DFT results

FE Hf0.5Zr0.5O2(111) (Pca2_1) between (111)-oriented platinum plates with no voltage across them, 6 cation planes thick, ordered alloy, fcc Pt strained to fit the film, abrupt single-domain model, polarization counted from cubic fluorite, polarized from bottom to top, with one O vacancy just under cation plane 2 from the bottom (by its place in the cubic fluorite), on a site that is fourfold in the bulk, one per 45 Å², neutral cell / RPBE on r2SCAN+rVV10 geometries (remark: not checked against measurements; an electrode reconstructed; includes a local reversal of the film's polarization) / vacancy formation energy (relative to O2 at 0 K, uncorrected): 3.27 eV